Compound  Space group  Theory  Theoretical energy gap [eV]
BaFeIrO6  P312, trigonal  r2SCAN+U  0.00
WMo2Te6  P3m1, trigonal  r2SCAN+rVV10  0.93